{"compound": "CoPSiO", "space_group": "#26", "method": "vdW-DF2", "net magnetic moment [μB/atom]": 0.3}
{"compound": "VPSe", "space_group": "Immm", "method": "r²SCAN", "net magnetic moment [μB/atom]": 0.3}
{"compound": "CrFBr₂", "space_group": "#71", "system": "keeping the CrFCl₂ lattice", "method": "LDA", "net magnetic moment [μB/atom]": 0.7}
{"compound": "MnSrSb₂", "space_group": "#129", "system": "ε_biax = +0.75% in the (001) plane", "method": "LDA", "net magnetic moment [μB/atom]": 0.0}
{"compound": "NiPtPdMn", "space_group": "#47", "method": "PBEsol", "remark": "doubtful", "net magnetic moment [μB/atom]": 1.2}
{"compound": "Ni₉Fe₂Si", "space_group": "#123", "method": "BEEF-vdW", "net magnetic moment [μB/atom]": 0.8}
{"compound": "Co", "space_group": "Fm-3m", "system": "-1% uniaxial strain along [001]", "method": "MGGAC", "net magnetic moment [μB/atom]": 1.8, "expt.": "unstrained Co (fcc, Fm-3m): saturation moment per atom = 1.7 μB (approximate value)"}
{"compound": "VF4", "space_group": "P21/c", "system": "spins alternating (001) planes", "method": "LDA", "net magnetic moment [μB/atom]": 0.0}
{"compound": "VNi₂AgS₄", "space_group": "#111", "method": "rev-vdW-DF2+SOC", "net magnetic moment [μB/atom]": 0.2}
{"compound": "CeFe2Mg3", "space_group": "P6/mmm", "method": "r²SCAN", "net magnetic moment [μB/atom]": 0.2}
{"compound": "CrO (chromium(II) oxide)", "space_group": "#189", "method": "LDA", "remark": "not the ground state", "net magnetic moment [μB/atom]": 1.0}
{"compound": "Mn3IrRhSe8", "space_group": "Cm", "system": "at 4 GPa", "method": "HSE06", "remark": "not the ground state", "net magnetic moment [μB/atom]": 0.8}